According to DFT-PBEsol, UAu2Sn (R-3m) (+2.25% uniaxial strain along [1-100]) has a N(E) within ~0.4 eV of E_F of 1.726 states/eV per atom, a maximum spin magnetic moment on a single atom of 2.036 μB, a strain energy E_s of 1.763 meV atom⁻¹ and a uniaxial stress (tension positive) of 1.066 GPa.

According to r2SCAN0, strontium gold oxide (SrAuO2) (C2/m, monoclinic) has a calculated E_g^dir of 4.149 eV.